DFT results

Calculations on LiZrSe2 in P-3m1 with rev-vdW-DF2 yield a volume of 20 Å³/atom. With BEEF-vdW, we obtain for Co2FePd5 in I4/mmm a volume of 14 Å³/atom.